formula	symmetry	case	functional	remark	result
WMoS3Te	P3m1	+3% isotropic strain within the (0001) plane	PET-OMAD-S+D3(BJ) (machine-learned potential)	-	volume 19 Å3/atom
V2NbN3	P-6m2	-	DFT-LDA	doubtful	DOS near EF (about ±0.2 eV) 0.178 states/eV per atom